DFT results

Calculations on a neutral N_i center in Y3Sc2InN6 [P-3m1] (pure-element reservoirs, 36-atom supercell) with HSE06 (remark: doubtful: it includes the strain energy of another functional's geometry) yield a defect formation energy of 2.88 eV.
Calculations on LaAuAs(11-20) [P3m1] (film thickness 4.4 Å) with PET-OMAD-S (machine-learned potential) yield a specific surface energy of 0.85 J/m^2.
Calculations on InAlPSb [P222_1] with PET-OMat-S (machine-learned potential) yield a VRH shear modulus G of 28.19 GPa, a VRH Young's modulus of 71.81 GPa, a νH of 0.274 and a HV (empirical estimate) of 4.257 GPa.
With r2SCAN, we obtain for NiAgCu2In2(11-20) [P3m1] (film thickness 4.4 Å) an electron work function of 4.22 eV.
Calculations on a neutral Cu interstitial in In6ReO12 [R-3] (38-atom cell) with mBEEF yield a calculated largest energy gap near the Fermi level of 0.732 eV and a calculated E_gap (HOMO-LUMO) of 0.098 eV.
Calculations on Sr5CaO6 [C2/m] with vdW-DF-C09 (remark: doubtful: it includes the strain energy of another functional's geometry) yield a ΔEf of -3.25 eV/atom.
Calculations on a Ga_Zn center (6-fold site) in Au6Zn8Sn [R-3] (sublattice concentration 1/16) with PBEsol yield an energy of substitution of -0.02 eV.
With HSE06, we obtain for a neutral Ge vacancy in Mn6Ge2P [P-62m] (27-atom cell, from the pure elements) (remark: doubtful: it includes the strain energy of another functional's geometry) a defect formation energy of 1.09 eV.
Calculations on Sc2TaNbO8 [P2] with HSE03 yield a calculated largest energy gap near the Fermi level of 5.020 eV and a calculated E_gap (HOMO-LUMO) of 5.020 eV.
Calculations on WPd3(100) [Pmmn] (film thickness 4.5 Å) with MS-PBEl yield a calculated band-gap energy of 0.00 eV.
With r2SCAN, we obtain for a neutral Nb-on-Ge antisite in Nb4AlGeC2 [P-6m2] (32-atom cell) a D(E) averaged from about 0.4 eV below to about 0.4 eV above EF of 0.396 states/eV per atom.
Calculations on BaSr2PbO5 [P-42m] with MS1 (remark: doubtful) yield a directionally averaged hole effective mass (harmonic mean) of 1.395 m_e.
With SCAN, we obtain for RbK3Na2Li2Te4 [Fmm2] (remark: doubtful) a directionally averaged hole effective mass (harmonic mean) of 0.778 m_e.
Calculations on Hf3Sc3Au8 [Amm2] with r2SCAN yield a V/N of 19.0 A^3/atom.
Calculations on an As_Ti center in AlB2-type titanium diboride (sublattice concentration 1/8) with PBEsol yield a D(E) averaged from about 0.4 eV below to about 0.4 eV above EF of 0.160 states/eV per atom.
Calculations on NbW2Mo4 [Fmmm] with HSE06 yield a D(E) averaged from about 0.2 eV below to about 0.2 eV above EF of 0.373 states/eV per atom.